Within PBEsol, zirconium germanate (ZrGeO₄) [P-4m2] is found to have an effective mass of electrons of 0.24 mₑ.
ordered MoS₁.₅Se₀.₅ [P3m1] was studied in PBE+D3(BJ), where its effective mass of electrons equals 0.57 mₑ.
Within PBEsol, Cu₄InGa₃O₈ [P-3m1] (+2% biaxial strain in the (10-10) plane) is found to have an effective mass of electrons of 0.50 mₑ.
Within revTPSS, Ba₂ZrTiO₆ [P4/mmm] (+3% uniaxial strain along [110], other dimensions held) is found to have an effective mass of electrons of 0.71 mₑ.
Within PBEsol, Li₂VNbO₆ [R-3] (remark: doubtful) is found to have an effective mass of electrons of 0.53 mₑ.
Within PBEsol, La₃Al₃N₂O₆ [Cm] is found to have an effective mass of electrons of 0.46 mₑ.
AlInGa4P4As2 [Cm] (-1% biaxial strain in the (100) plane) was studied in PBE+D4 (remark: doubtful), where its effective mass of electrons equals 0.11 mₑ.
Mg₂ZrTiS₆ [R3] was studied in optB86b-vdW, where its effective mass of electrons equals 1.39 mₑ.
Within LDA, alpha-Sr₃P₂O₈ (-0.8% biaxial strain in the (0001) plane) is found to have an effective mass of electrons of 0.46 mₑ.
Within r²SCAN, MgHg₃Ge₂Se₈ [C2] (+0.8% biaxial strain in the (001) plane) is found to have an effective mass of electrons of 0.11 mₑ.
scandium tantalate (ScTaO₄) [I-4m2] was studied in PBE (remark: doubtful), where its effective mass of electrons equals 0.50 mₑ.
Zn2HfSnO6 [R3] (+0.8% biaxial strain in the (11-20) plane) was studied in PBEsol, where its effective mass of electrons equals 0.29 mₑ.
Li₂TaNbO₆ [C2] (+1% uniaxial strain along [010], other dimensions held) was studied in PBE (remark: doubtful), where its effective mass of electrons equals 4.09 mₑ.
ordered SnS₁.₅Se₀.₅ [Pmc2₁] (+2.4% uniaxial strain along [010]) was studied in PBE+D3(BJ), where its effective mass of electrons equals 0.34 mₑ.
In₂AlN₃ [P3m1] (+1% biaxial strain in the (0001) plane) was studied in AM05, where its effective mass of electrons equals 0.07 mₑ.
ScGe₂SbTe₅ [P3m1] was studied in LDA, where its effective mass of electrons equals 0.37 mₑ.
SnGe₂SiO₈ [Imm2] (at 8 GPa) was studied in PBEsol, where its effective mass of electrons equals 0.28 mₑ.
Mg6ZnO7 [C2/m] was studied in PBE, where its effective mass of electrons equals 0.33 mₑ.
When Nb2O5 (α) is measured, the electron mass is 4 m_e (oxygen-deficient, n-type, Seebeck effect). Within PBEsol, B-niobium pentoxide (+0.8% uniaxial strain along [010]) is found to have an effective mass of electrons of 1.21 mₑ.
Ca₃Mn₂O₇ [Cmcm] (-3.6% uniaxial strain along [001]) was studied in PBE (remark: doubtful: the result may have an error that comes from the set-up or the analysis), where its effective mass of electrons equals 0.95 mₑ.
Within r²SCAN, ZnGeN2 [R-3m] (+1% biaxial strain in the (10-10) plane) is found to have an effective mass of electrons of 0.34 mₑ.
ordered W₀.₇₅Mo₀.₂₅S₂ [Imm2] (-3% uniaxial strain along [100]) was studied in PBE+D3(BJ) (remark: doubtful), where its effective mass of electrons equals 0.50 mₑ.
Within r2SCAN+D3(BJ), WMoS₂Se₂ [Cm] (remark: doubtful) is found to have an effective mass of electrons of 0.66 mₑ.
Cu2InAlTe4 [I-4] was studied in LDA, where its effective mass of electrons equals 0.05 mₑ.
AgTlS [Pnma] was studied in AM05, where its effective mass of electrons equals 0.33 mₑ.
disilicon dinitride oxide (Si₂N₂O) [Cmc2₁] (+2.4% uniaxial strain along [100], other dimensions held) was studied in PBEsol, where its effective mass of electrons equals 0.61 mₑ.
Within PBE, Na₂HgI₄ [I-4] is found to have an effective mass of electrons of 0.66 mₑ.
Within mBJ, MgPbZnS₃ [P3m1] is found to have an effective mass of electrons of 0.40 mₑ.
Within LDA, RbAgO [P4/nmm] is found to have an effective mass of electrons of 0.51 mₑ.
Within r²SCAN, a sheet of CrOBr is found to have an effective mass of electrons of 1.16 mₑ.
La2Zr2O7 [Fd-3m] (+4.5% uniaxial strain along [001], other dimensions held) was studied in r²SCAN (remark: doubtful), where its effective mass of electrons equals 0.99 mₑ.
Within mBJ, ordered Si₂.₅Ge₀.₅N₄ [Pm] is found to have an effective mass of electrons of 0.47 mₑ.